DFT results

formula & system & functional & copper-bromine distance in the transition-state geometry, for the bond that forms [Å] & Cu–Br separation at the saddle point (shortest of 3 bonds broken in the reaction) [Å] & length of the longest of 3 scissile Cu-Br bonds in the transition-state geometry [Å] & lower limit of the imaginary vibrational frequency at the transition state [cm-1] \\
\hline
Cu(100) with a terrace Br density of 1.0 per nm² & etch step *Cu + *Br → CuBr(g) (the Cu is an adatom, and takes Br from the terrace), 1.01 nm² slab cell & r²SCAN+rVV10 & 2.99 & 2.47 & 3.33 & 42 \\